With DFT (r2SCAN), we obtain for LaMg2PtAu (I4mm) a La 5d projected DOS at the Fermi level (states/eV per La atom) of 1.03, a La 4f projected DOS at the Fermi level (states/eV per La atom) of 0.13, a Pt 5d projected DOS at the Fermi level (states/eV per Pt atom) of 0.17 and an Au 5d projected DOS at the Fermi level (states/eV per Au atom) of 0.059.

Calculations on Pd2Sc3Zn3 (P-62m, hexagonal) with DFT (r2SCAN) yield a Sc 3d projected DOS at the Fermi level (states/eV per Sc atom) of 0.99, a Pd 4d projected DOS at the Fermi level (states/eV per Pd atom) of 0.10 and a Zn 3d projected DOS at the Fermi level (states/eV per Zn atom) of 0.008.

Calculations on AuHf4NiP2 (Pm, monoclinic) with DFT (r2SCAN) yield a Hf 5d projected DOS at the Fermi level (states/eV per Hf atom) of 0.77, a Ni 3d projected DOS at the Fermi level (states/eV per Ni atom) of 0.62, an Au 5d projected DOS at the Fermi level (states/eV per Au atom) of 0.14 and a P 3p projected DOS at the Fermi level (states/eV per P atom) of 0.070.

Calculations on In2LaSnTe4 (P2/m, monoclinic) with r2SCAN+rVV10 yield a La 5d projected DOS at the Fermi level (states/eV per La atom) of 0.52, a La 4f projected DOS at the Fermi level (states/eV per La atom) of 0.059, an In 5s projected DOS at the Fermi level (states/eV per In atom) of 0.64, an In 5p projected DOS at the Fermi level (states/eV per In atom) of 0.054, a Sn 5s projected DOS at the Fermi level (states/eV per Sn atom) of 0.13 and a Sn 5p projected DOS at the Fermi level (states/eV per Sn atom) of 0.21.

With DFT (r2SCAN), we obtain for NbPdAu2 (P4/mmm) a Nb 4d projected DOS at the Fermi level (states/eV per Nb atom) of 0.98, a Pd 4d projected DOS at the Fermi level (states/eV per Pd atom) of 0.33 and an Au 5d projected DOS at the Fermi level (states/eV per Au atom) of 0.11.

Calculations on LaPd2 (P6/mmm, hexagonal) with DFT (r2SCAN) yield a La 5d projected DOS at the Fermi level (states/eV per La atom) of 0.49, a La 4f projected DOS at the Fermi level (states/eV per La atom) of 0.060 and a Pd 4d projected DOS at the Fermi level (states/eV per Pd atom) of 0.31.

With DFT (r2SCAN), we obtain for Rh5Pt6In (Cmmm) a Rh 4d projected DOS at the Fermi level (states/eV per Rh atom) of 1.64, a Pt 5d projected DOS at the Fermi level (states/eV per Pt atom) of 0.93, an In 5s projected DOS at the Fermi level (states/eV per In atom) of 0.043 and an In 5p projected DOS at the Fermi level (states/eV per In atom) of 0.13.

Calculations on AuTe3Y4 (Cmmm, orthorhombic) with r2SCAN+rVV10 yield an Y 4d projected DOS at the Fermi level (states/eV per Y atom) of 0.94, an Au 5d projected DOS at the Fermi level (states/eV per Au atom) of 0.068, a Te 5s projected DOS at the Fermi level (states/eV per Te atom) of 0.005 and a Te 5p projected DOS at the Fermi level (states/eV per Te atom) of 0.10.

Calculations on Al20V2Y (Fd-3m, cubic) with DFT (r2SCAN) yield an Y 4d projected DOS at the Fermi level (states/eV per Y atom) of 0.50, a V 3d projected DOS at the Fermi level (states/eV per V atom) of 0.76 and an Al 3p projected DOS at the Fermi level (states/eV per Al atom) of 0.18.

Calculations on Cu2MnRb2Te4 (C2/m, monoclinic) with r2SCAN+rVV10 yield a Cu 3d projected DOS at the Fermi level (states/eV per Cu atom) of 0.25, a Mn 3d projected DOS at the Fermi level (states/eV per Mn atom) of 0.19, a Te 5s projected DOS at the Fermi level (states/eV per Te atom) of 0.008 and a Te 5p projected DOS at the Fermi level (states/eV per Te atom) of 0.51.

With DFT (r2SCAN), we obtain for SSc2Se (R3m, rhombohedral) a Sc 3d projected DOS at the Fermi level (states/eV per Sc atom) of 0.24, a Se 4p projected DOS at the Fermi level (states/eV per Se atom) of 0.014 and a S 3p projected DOS at the Fermi level (states/eV per S atom) of 0.010.

With DFT (r2SCAN), we obtain for CrMgS8V3 (R3m, rhombohedral) a Cr 3d projected DOS at the Fermi level (states/eV per Cr atom) of 0.45, a V 3d projected DOS at the Fermi level (states/eV per V atom) of 1.40 and a S 3p projected DOS at the Fermi level (states/eV per S atom) of 0.14.

Calculations on Cr3Zr (R-3m, rhombohedral) with DFT (r2SCAN) yield a Zr 4d projected DOS at the Fermi level (states/eV per Zr atom) of 0.60 and a Cr 3d projected DOS at the Fermi level (states/eV per Cr atom) of 0.40.

With DFT (r2SCAN), we obtain for AlF6Sr (R-3m, rhombohedral) a Sr 4d projected DOS at the Fermi level (states/eV per Sr atom) of 0.010, an Al 3p projected DOS at the Fermi level (states/eV per Al atom) of 0.006 and a F 2p projected DOS at the Fermi level (states/eV per F atom) of 0.64.

Calculations on CuScZn2 (F-43m, cubic) with DFT (r2SCAN) yield a Sc 3d projected DOS at the Fermi level (states/eV per Sc atom) of 0.86, a Cu 3d projected DOS at the Fermi level (states/eV per Cu atom) of 0.081 and a Zn 3d projected DOS at the Fermi level (states/eV per Zn atom) of 0.011.

Calculations on Au3Mn2Pd2 (C2/m, monoclinic) with DFT (r2SCAN) yield a Mn 3d projected DOS at the Fermi level (states/eV per Mn atom) of 0.20, a Pd 4d projected DOS at the Fermi level (states/eV per Pd atom) of 0.15 and an Au 5d projected DOS at the Fermi level (states/eV per Au atom) of 0.056.

Calculations on C2GaZr4 (Cmcm, orthorhombic) with DFT (r2SCAN) yield a Zr 4d projected DOS at the Fermi level (states/eV per Zr atom) of 0.65, a Ga 4s projected DOS at the Fermi level (states/eV per Ga atom) of 0.011, a Ga 4p projected DOS at the Fermi level (states/eV per Ga atom) of 0.20 and a C 2p projected DOS at the Fermi level (states/eV per C atom) of 0.12.

Calculations on Al3Mg2Zn (Cm, monoclinic) with DFT (r2SCAN) yield a Zn 3d projected DOS at the Fermi level (states/eV per Zn atom) of 0.007 and an Al 3p projected DOS at the Fermi level (states/eV per Al atom) of 0.24.

With DFT (r2SCAN), we obtain for Mn2Rh3In (Cmmm) a Mn 3d projected DOS at the Fermi level (states/eV per Mn atom) of 0.25, a Rh 4d projected DOS at the Fermi level (states/eV per Rh atom) of 0.52, an In 5s projected DOS at the Fermi level (states/eV per In atom) of 0.035 and an In 5p projected DOS at the Fermi level (states/eV per In atom) of 0.15.

With DFT (r2SCAN), we obtain for Au5In2 (C2/m) an Au 5d projected DOS at the Fermi level (states/eV per Au atom) of 0.082, an In 5s projected DOS at the Fermi level (states/eV per In atom) of 0.13 and an In 5p projected DOS at the Fermi level (states/eV per In atom) of 0.36.

Calculations on Ag12Au3Pd (P4/mmm, tetragonal) with DFT (r2SCAN) yield a Pd 4d projected DOS at the Fermi level (states/eV per Pd atom) of 0.20, an Ag 4d projected DOS at the Fermi level (states/eV per Ag atom) of 0.039 and an Au 5d projected DOS at the Fermi level (states/eV per Au atom) of 0.056.

Calculations on Ca2InOY (P4/mmm, tetragonal) with DFT (r2SCAN) yield a Ca 3d projected DOS at the Fermi level (states/eV per Ca atom) of 0.078, an Y 4d projected DOS at the Fermi level (states/eV per Y atom) of 0.15, an In 5s projected DOS at the Fermi level (states/eV per In atom) of 0.002, an In 5p projected DOS at the Fermi level (states/eV per In atom) of 0.047 and an O 2p projected DOS at the Fermi level (states/eV per O atom) of 0.001.

Calculations on Fe2La3Ru4 (P-1, triclinic) with DFT (r2SCAN) yield a La 5d projected DOS at the Fermi level (states/eV per La atom) of 0.40, a La 4f projected DOS at the Fermi level (states/eV per La atom) of 0.071, a Fe 3d projected DOS at the Fermi level (states/eV per Fe atom) of 0.62 and a Ru 4d projected DOS at the Fermi level (states/eV per Ru atom) of 1.08.

With DFT (r2SCAN), we obtain for PuOsB2 (Pnma) a Pu 6d projected DOS at the Fermi level (states/eV per Pu atom) of 0.26, a Pu 5f projected DOS at the Fermi level (states/eV per Pu atom) of 0.93, an Os 5d projected DOS at the Fermi level (states/eV per Os atom) of 0.30 and a B 2p projected DOS at the Fermi level (states/eV per B atom) of 0.075.

With DFT (r2SCAN), we obtain for Ba3Cu2Rh4 (C2/m, monoclinic) a Ba 5d projected DOS at the Fermi level (states/eV per Ba atom) of 0.21, a Rh 4d projected DOS at the Fermi level (states/eV per Rh atom) of 0.80 and a Cu 3d projected DOS at the Fermi level (states/eV per Cu atom) of 0.15.

With r2SCAN+rVV10, we obtain for AuBa4Ir (C2/c, monoclinic) a Ba 5d projected DOS at the Fermi level (states/eV per Ba atom) of 0.52, an Ir 5d projected DOS at the Fermi level (states/eV per Ir atom) of 0.11 and an Au 5d projected DOS at the Fermi level (states/eV per Au atom) of 0.012.

With r2SCAN+rVV10, we obtain for Sn4SbTe2Se (P2/m) a Se 4p projected DOS at the Fermi level (states/eV per Se atom) of 0.21.

Calculations on Ga2NiY2 (C2/m, monoclinic) with DFT (r2SCAN) yield an Y 4d projected DOS at the Fermi level (states/eV per Y atom) of 0.58, a Ni 3d projected DOS at the Fermi level (states/eV per Ni atom) of 0.44, a Ga 4s projected DOS at the Fermi level (states/eV per Ga atom) of 0.021 and a Ga 4p projected DOS at the Fermi level (states/eV per Ga atom) of 0.45.

With DFT (r2SCAN), we obtain for FeHoSi (P4/nmm, tetragonal) a Ho 5d projected DOS at the Fermi level (states/eV per Ho atom) of 0.48, a Fe 3d projected DOS at the Fermi level (states/eV per Fe atom) of 0.32 and a Si 3p projected DOS at the Fermi level (states/eV per Si atom) of 0.13.

With DFT (r2SCAN), we obtain for IrPtRh14 (Amm2, orthorhombic) a Rh 4d projected DOS at the Fermi level (states/eV per Rh atom) of 1.37, an Ir 5d projected DOS at the Fermi level (states/eV per Ir atom) of 1.08 and a Pt 5d projected DOS at the Fermi level (states/eV per Pt atom) of 0.86.

Calculations on AuO3Sr2 (Immm, orthorhombic) with DFT (r2SCAN) yield a Sr 4d projected DOS at the Fermi level (states/eV per Sr atom) of 0.006, an Au 5d projected DOS at the Fermi level (states/eV per Au atom) of 0.18 and an O 2p projected DOS at the Fermi level (states/eV per O atom) of 0.067.

Calculations on BiInS2 (R-3m, rhombohedral) with r2SCAN+rVV10 yield a Bi 6s projected DOS at the Fermi level (states/eV per Bi atom) of 0.014, a Bi 6p projected DOS at the Fermi level (states/eV per Bi atom) of 0.45, an In 5s projected DOS at the Fermi level (states/eV per In atom) of 0.010, an In 5p projected DOS at the Fermi level (states/eV per In atom) of 0.006 and a S 3p projected DOS at the Fermi level (states/eV per S atom) of 0.017.